formula  symmetry  system  functional  remark  result
the aqueous cleavage of the Si-O bond of SiF3-OSiH3 (a cluster model of SiO2) by H3PO4  -  6 further explicit waters, etchant at 1 mol/L, associative path  PBE0-D3(BJ)/SMD//B3LYP-D4  this method missed its lab check; the change with temperature is unreliable  log10 k (Eyring, per bond, k in s⁻¹, 80 °C, 1 M etchant) 3.9; log10 k (Eyring, per bond, k in s⁻¹, 160 °C, 1 M etchant) 3.5
amorphous In-Zn oxide (In:Zn = 1:2)  -  Zn atom (bonded to 4 O; 2.83 Å from the defect) at interstitial H (charge -1; as a hydroxyl; nearest metals Zn at 2.5 Å, Zn at 2.7 Å, In at 2.8 Å, Zn at 2.8 Å and In at 3.1 Å)  LAK on r2SCAN geometries  such values missed their lab check; a learned potential made the glass; it may ionize in a larger cell; metals trap two of the electrons, and in HSE06 such forms are almost never as stable as charge +1; includes a lasting rearrangement of the glass  nuclear quadrupole coupling constant C_Q of ⁶⁷Zn -25.2 MHz
Al–acac bond scission in Al(acac)(CH₃)₂* yielding Al(CH₃)₂* + acac* on Mo(111)  -  acac: acetylacetonate  optB88-vdW//rev-vdW-DF2  this method puts whole depositions too far uphill  reaction energy for separately adsorbed reactants and products -0.01 eV
Si(111), with one OH on each top Si atom  -  ordered monolayer of the aminosilane C14H16F17NSi (O-H* + R-SiMe2(NMe2) → O-SiMe2R* + HNMe2, R = 1H,1H,2H,2H-perfluorodecyl), 2.23 molecules/nm², 2 per cell  r2SCAN+rVV10 on rev-vdW-DF2 geometries  not checked against measurements  average reaction energy per adsorbate (uncoated surface and gas as reference, negative = favourable) -1.59 eV
the reaction Ni(PF3)4* → Ni(PF3)3* + PF3* on Al/Ni-terminated NiAl(110) precovered with 11.0 H per nm²  -  1.64 nm² cell  harmonic transition-state theory on optB88-vdW//rev-vdW-DF2  the same calculation in rev-vdW-DF2 missed its lab check on clean surfaces' barriers; may be too fast, as any rise to the separated fragments isn't counted  base-10 logarithm of the forward reaction rate constant in s⁻¹ at 200 °C 1.2; base-10 logarithm of the forward reaction rate constant in s⁻¹ at 300 °C 3.5; base-10 logarithm of the forward reaction rate constant in s⁻¹ at 400 °C 5.1; log₁₀ of the reaction probability per gas-surface collision at 300 °C, without blocking by the layer -7.5
amorphous organosilicate dielectric (SiCOH) containing one -CH3 group per silicon atom (simulated as Si₂₂C₂₂O₃₃H₆₆)  -  reaction Si-O + H2S → Si-SH + H-O of one molecule with one Si-O bond, product structure, for one Si–O bond (1.64 Å, Si–O–Si angle 127°) chosen for a low-lying TS, with 3 O and 1 C around the attacked Si and 2 Si around the leaving O  r2SCAN+rVV10  the glass is a bond-switching model  Bader charge on the attacked Si atom 3.02 e; Bader charge on the leaving O atom -1.48 e; q_Bader(S of the molecule) -0.69 e; q_Bader(transferred H) 0.62 e
amorphous mixed oxide of indium, gallium and zinc in the atomic proportions 1:2:1  -  Ga atom (bonded to 4 O; 3.97 Å from the defect) at an O vacancy (charge 0; the missing O was bonded to 1 In and 2 Ga; nearest metals Ga at 1.6 Å, In at 1.9 Å, Ga at 2.4 Å, Zn at 2.8 Å and In at 3.6 Å)  LAK on r2SCAN geometries  such values missed their lab check; a learned potential made the glass  ⁷¹Ga C_Q -17.9 MHz
SnO₂ glass  -  reaction Sn-O + HBr → Sn-Br + H-O of one molecule with one Sn-O bond, after reaction, site: 1.98 Å Sn–O bond selected for low product energy, Sn coordinated by 6 O, leaving O by 2 Sn, angle to the bond 125°  r2SCAN+rVV10  a learned potential made the glass; other bonds change too; the molecule falls apart with no barrier  internuclear distance r between the attacked tin and the leaving oxygen 3.63 Å; d(Sn–Br) between the attacked atom and the Br from the molecule 2.57 Å; Br(molecule)–H(transferred) distance 2.54 Å; distance between the leaving O and the transferred H 0.99 Å
HfO₄Zr  Pc  vacancy–Ta defect pair (VO–TaHf), polar orthorhombic phase, Hf and Zr in alternate (001) planes, charge 0, spin 1/2, on the O site with 2 Hf and 2 Zr at a mean 2.19 Å, about C1 symmetry, nucleus: Zr with 6 O at 2.07 to 2.36 Å, 3.27 Å from the atom with the most spin  PBEsol on HSE06 geometries  not checked against measurements  ⁹¹Zr nuclear quadrupole coupling constant (NQCC) -18.8 MHz
o-HfO₂  Pca2₁  Ta–Sr defect pair (TaHf–SrHf), charge -2, spin 1/2, about C1 symmetry, nucleus: Ta with 7 O at 1.90 to 2.30 Å, part of the defect and with the most spin  DFT-HSE06  transition-metal guests' couplings missed their lab check; much of the isotropic part may be the PAW potential's error; the PAW potential made test molecules' isotropic parts too large; the electron may be partly the host's own; the orbital term is left out, and may be large; the isotropic part lacks core polarization; in a test radical the isotropic part was over 25% off the all-electron value  isotropic hyperfine coupling constant of ¹⁸¹Ta -487 MHz
α-cristobalite SiO2(101) with 4.9 single silanols per nm²  -  reaction O-Ti(C5H5)(NMe2)2* + NH3 → O-Ti(C5H5)(NH2)(NMe2)* + HNMe2 (co-reactant's ligand exchange; following O-H* + TiCp(NMe2)3 → O-Ti(C5H5)(NMe2)2* + HNMe2; the grafted Ti is bonded to one O of the surface), 1.63 nm² cell  RPBE//r2SCAN+rVV10  r2SCAN+rVV10 missed its lab check on barriers; a higher saddle may lie on the way  E(TS) − E(adsorbed reactants) 1.41 eV; barrier height measured from the separated reactants 1.07 eV; ΔE‡_rev, largest minimum-to-saddle increase 0.57 eV; overall activation energy (maximum energy increase from any state to any later state, including desorption) 1.41 eV
uncovered (111) face of copper  -  band of the C-C stretch of CH bonded to two C (mixed with the C-C stretch of CH bonded to two C and Cu; bend of CH bonded to two C and Cu; one mode per cell) at the reacting site after the step RuCp2 → Ru(C5H5)* + C5H5*, lateral cell size 0.9 nm²  DFT-PBEsol  the product may have lower forms  mean internuclear distance r of the bonds taking part in the stretch 1.429 Å
Si-H oxidation at an edge SiH-H site of an H-terminated Si₁₀ cluster model of Si(100), by aqueous H₂O₂/HF  -  3 extra explicit H2O, preassociated etchant at 1 mol/L, concerted oxidation  r2SCAN-D4/SMD//B3LYP-D4  this method missed its lab check; the change with temperature is unreliable  log10 of the Eyring rate constant per bond (s⁻¹) at 80 °C and 1 M preassociated etchant -2.5
(101̄4) facet of MnCl₂  -  reaction Mn* + 2 Cl* + 2 C2H6(g) → Mn vacancy + Mn(C2H5)2(g) + 2 HCl(g) at a top Mn atom (originally bonded to 5 Cl), lateral cell area of 1.58 nm²  r2SCAN+rVV10  this method missed its lab check on which materials etch  net reaction energy per atom removed 7.52 eV
amorphous Al₂O₃ MIM capacitor with Mo(110) electrodes  -  model's 2 Al atoms bonded to three Mo and three O in the amorphous Al2O3 in a stack  PBEsol on r2SCAN geometries  atoms' shifts narrowly missed their lab check; one small model of the interface; the stack has a lower, rebuilt form; the shift's zero is unsure by a few tenths of an eV; the frozen core made Al's shifts 12% off in test molecules  mean Al 2p binding energy shift in the initial-state approximation, relative to the average binding energy in amorphous Al₂O₃ at 3–5.5 Å from the metal -0.07 eV; Al 2p ΔBE (initial state, min) vs. the a-Al₂O₃ average at 3–5.5 Å from the metal -0.15 eV; highest initial-state Al 2p chemical shift referenced to the mean peak position in amorphous Al₂O₃ between 3 and 5.5 Å from the metal 0.02 eV
isolated slab with 6 metal-atom layers built from bulk P21/c ZrO₂ in the (1̄11) orientation  -  neodymium doping in the second cation plane, 2 Nd in place of Zr plus 1 O vacancy per 44 Å², bare surfaces  one-shot HSE06 on r2SCAN+rVV10 orbitals and geometries  not checked against measurements; includes a move of the O vacancy to the surface; the k-mesh can miss a band edge; 4f levels left out  ionization energy of the surface near the dopants 7.42 eV; ionization energy (IE) on the side opposite the dopants 7.58 eV; χ (dopant-side surface) 2.22 eV; E_vac − E_CBM at the far surface 2.38 eV; calculated band-gap energy (counting any surface states) 5.20 eV
ZnTe (F-43m) with Sb on 3.12% of the Te sites (5.6×10²⁰ cm⁻³)  -  periodic array of neutral dopants, at the undoped r2SCAN+rVV10 lattice, no spin-orbit coupling  TASK on r2SCAN geometries  not checked against measurements  band velocity at E_F normalised to the undoped value after correction for band folding by the dopant array 0.98; Bloch spectral weight of the unfolded band at the Fermi level E_F 73 %; Sb contribution to the band at the Fermi level 16 %; pre-doping band weight on the replaced atom at E_F 2.6 %
uncovered (0001) face of cobalt  -  surface Co atom (bonded to 9 Co, and to O and Cl of the adsorbate; 0.2 Å above the adsorbate-free surface's top heavy atom) beside intact adsorbed MoOCl4, at a coverage of 1.19/nm²  r2SCAN ΔSCF on r2SCAN+rVV10 geometries  its lab check passed, but had no case like this; its calibration, in a metal, may not carry over; at best metastable, as a reacted form is lower; about the mean of a spin-split line  E_B(Co 2p3/2) (E_F = 0, calibrated to one experimental line) 778.31 eV
CSi  P6₃mc  substitutional N on the Si site at the C core of the basal 30° Shockley partial dislocation, 4H polytype, Burgers vector 1/3⟨1-100⟩, line along ⟨11-20⟩, glide plane (0001), core structure: glide set, with its core atoms paired along the line, one defect per 12.3 Å of line  HSE06 on r2SCAN geometries  the same calculation in r2SCAN missed its lab check in Si  E_b to the dislocation (E_b > 0 attractive), E_F at midgap, q_core = 0, q_bulk = +1 1.57 eV; E_b to the dislocation (q = +1, E_b > 0 attractive) 0.93 eV; E_b to the dislocation (q = 0, E_b > 0 attractive) 1.84 eV; E_b to the dislocation (q = -1, E_b > 0 attractive) 1.92 eV
reaction Ru(C2H5)(Cp)* → Ru(Cp)* + C2H5* on Ru(10-11)  -  -  optB88-vdW//rev-vdW-DF2  the same calculation in rev-vdW-DF2 missed its lab check; an adsorbate's ring lies on the surface, and has nearly left its metal; the barrier may be too low, as DFT didn't follow the whole path; the barrier may be far too high, as the path may not begin at the reactant's lowest pose  reaction barrier measured from the adsorbed reactant 0.58 eV
beta-Ga₂O₃ (C2/m) containing 1.6×10²¹ bismuth atoms per cubic centimeter in place of 4.17% of its gallium atoms  -  periodic supercell, dopant charge state q = 0, site next to 6 O, undoped r2SCAN cell parameters, site point group m, SOC not included  HSE06 on r2SCAN geometries  not checked against measurements  doping-induced valence band edge shift (aligned at the host cores) -0.011 eV; band-unfolding weight of the VBM state 90 %; Bi share of the VB edge 0.3 %
Ge  Fd3̄m  ordered alloy with silicon at a site fraction x = 1/32 on the germanium sublattice, Ge₃₁Si (I4̄3m), uncharged cell, stretched in the [111] direction with all other strains free to relax  DFT-PBEsol  -  true tensile stress at 1% strain 1.29 GPa; true tensile stress at 2.5% strain 3.23 GPa; true tensile stress at 5% strain 6.11 GPa; true tensile stress at 7.5% strain 8.84 GPa; true tensile stress at 10% strain 11.0 GPa; true tensile stress at 12.5% strain 12.3 GPa
O-site N with added H close to the a-Al₂O₃/a-InGaZnO₄ interface  -  distance from interface 1 into the amorphous InGaZnO₄: 6.5 Å  DFT-r2SCAN  one site in one model; the passivant doesn't stay bonded at the defect; not checked against measurements  E_b(H) at constant q = 0 (vs. free H atom, E_b > 0 means bound) 4.21 eV; E_b(H) at E_F = E_C of a-InGaZnO₄ (vs. free H atom, E_b > 0 means bound) 3.37 eV
cubic GaP  -  vacancy–Mg defect pair (VP–MgGa), charge -3, spin 1/2, about Cs symmetry, nucleus: P with 4 Ga at 2.35 to 2.51 Å, 2.51 Å from the atom with the most spin, mean of 2 alike  DD-PBE0 on HSE06 geometries  the isotropic part lacks core polarization  A_iso(³¹P) 237 MHz; b(³¹P) (A∥ = a + 2b) 22.2 MHz
a free-standing (001) film of 6 cation layers cut from θ (C2/m) Al2O3  -  indexed on a 11.8 × 2.9 × 5.6 Å cell, 2×1 cell, with 2 × (O replaced by 2 F) on each face per 34 Å² cell  r2SCAN+rVV10  not checked against measurements  ΔE per O → 2 F exchange vs. the bare slab (HF in, H₂O out, negative if favorable) -3.148 eV; shift in bulk-based ionization potential from the bare-slab value (averaged over both surfaces) 0.02 eV
Ti₃AlC(001)/monoclinic HfO₂(001)/Ti₃AlC(001)  -  Hf atom (bonded to 4 O at 1.96 to 2.47 Å, 1 Cl at 2.95 Å, 1 Al at 2.99 Å and 1 Ti at 3.24 Å; bonded to the added Cl; 2.6 Å into the monoclinic HfO2(001) from the electrode's outer plane) at Cl on O's site (2.2 Å into the monoclinic HfO2(001) from the electrode's outer plane) in a stack  PBEsol ΔSCF on r2SCAN geometries  atoms' shifts narrowly missed their lab check; one small model of the interface; the stack's own moments are left out; without the defect, a final state screened by an electron from the metal, up to 1 eV under the poorly screened one; a final state screened by an electron from the metal, up to 1 eV under the poorly screened one; the frozen core made Hf's shifts 21% too large in test molecules  ΔBE (Hf 4f, same atom, with defect minus without) -0.11 eV; Hf 4f binding-energy shift excluding final-state screening, vs. the same atom with no defect -0.01 eV; final-state contribution to the Hf 4f core-level shift relative to the same atom without the defect -0.10 eV
reaction cyclo[CCCHCHCH]* → CHCHCCCH* on Co/Si-terminated CoSi(100) precovered with 16.2 Si per nm²  -  simulation cell of 1.17 nm² in the surface plane  rev-vdW-DF2  this method missed its lab check on clean surfaces' barriers; the surface itself rearranges; the layer rearranges into a lower form than its reference; the barrier may be far too high, as the path may not begin at the reactant's lowest pose; the layer is metastable  reaction barrier measured from the adsorbed reactant 2.34 eV
gas-phase protolysis Co(EtCp)2 + HI → Co(EtCp)I + EtCpH  -  EtCpH: 1-ethylcyclopentadiene  r2SCAN-D4//ωB97X-D3(BJ)  the same calculation in ωB97M-V missed its lab check on activation energies  ΔH‡ for the quartet channel at T = 298 K referenced to the isolated reactants 86.3 kJ mol⁻¹
monoclinic ZrO2  P21/c  Ga on Zr's site next to a vacancy of O, charge 0, spin 1/2, on the O site with 3 Zr at a mean 2.09 Å, about C1 symmetry  PBEsol on HSE06 geometries  this charge is never the stable one  total net spin on gallium atoms 0.12 electrons; total net spin on oxygen atoms 0.35 electrons; total net spin on zirconium atoms 0.53 electrons
C-on-O substitutional defect near the amorphous HfO₂/amorphous InGaZnO₄ heterointerface  -  distance from interface 1 into the amorphous InGaZnO₄: 0.9 Å  DFT-r2SCAN  one site in one model; one charge is only metastable; the glass itself may hold the carrier; includes a wider rearrangement of the stack; the same calculation in HSE06 missed its lab check  E(+4/+2) − E_V, with E_V of amorphous InGaZnO₄ 2.46 eV; E(+3/+2) − E_V, with E_V of amorphous InGaZnO₄ 1.70 eV; E(+1/0) − E_V, with E_V of amorphous InGaZnO₄ 1.53 eV
argutite (GeO₂)  -  substitutional Rh impurity at the Ge site (RhGe), growth conditions chosen to minimise the dopant's formation energy, chemical potentials of -0.32 eV (Rh) and -2.89 eV (Ge) referenced to the elements  r2SCAN with HSE06 band edges  not checked against measurements  defect formation energy of the +1 charge state for E_F at the valence band edge -0.66 eV; defect formation energy of the 0 charge state for E_F at the valence band edge 0.51 eV; defect formation energy of the -1 charge state for E_F at the valence band edge 2.86 eV; defect formation enthalpy with the Fermi energy at midgap 0.51 eV
zinc-blende GaAs  F-43m  As on Ga's site next to a vacancy of Ga, charge -2, spin 1/2, about Cs symmetry, nucleus: As with 3 Ga at 2.47 to 2.51 Å and 1 As at 2.54 Å, 4.19 Å from the atom with the most spin, mean of 2 alike  r2SCAN on HSE06 geometries  the isotropic part lacks core polarization; in a test radical the isotropic part was over 25% off the all-electron value  ⁷⁵As isotropic hyperfine coupling constant a_iso 176 MHz; axial hyperfine interaction parameter b for ⁷⁵As (where A∥ = a + 2b) 47.8 MHz